## Hf2ZrZn (P4mm)
r2SCAN results
Hf 5d partial density of states at the Fermi level per eV per Hf atom: 0.81
Zr 4d partial density of states at the Fermi level per eV per Zr atom: 1.26
Zn 3d partial density of states at the Fermi level per eV per Zn atom: 0.014

## MoMnPd4 (P4/mmm)
r2SCAN results
Mo 4d partial density of states at the Fermi level per eV per Mo atom: 0.89
Mn 3d partial density of states at the Fermi level per eV per Mn atom: 0.10
Pd 4d partial density of states at the Fermi level per eV per Pd atom: 0.29